compound  method  magnetization M [Bohr magnetons per atom]  expt.
epsilon-Mn4N  r²SCAN  1.2  saturation moment per atom = 0.192 μB (0 K)